Calculated properties

I substituting for Cl in Rb2NbCl6 in Fm-3m (1 in 24) was studied in r2SCAN+D3(BJ)-ATM, where its density of electronic states g(E) within roughly 0.4 eV on either side of the Fermi level equals 0.790 states/eV per atom.
the hexagonal SrAu2In (10-10) surface in P6_3/mmc, No. 194 (12.4 Å thick) was studied in r2SCAN-L (remark: doubtful: it includes the strain energy of another functional's geometry), where its surface energy per unit area equals 0.78 J m⁻².
Neutral O_i in tetragonal Ta5Mo in P4/mmm, No. 123 (Mo-rich case, periodic cell with 24 atoms) was studied in HSE06 hybrid DFT (remark: doubtful: it includes the strain energy of another functional's geometry), where its E_form equals -3.36 eV.
Neutral Va_Al (site 5 of 5) in monoclinic Al5As2Sb3 in Cm, No. 8 (70-atom supercell, referenced to the pure elements) was studied in MS1 (remark: doubtful: it includes the strain energy of another functional's geometry), where its E_form equals 3.38 eV.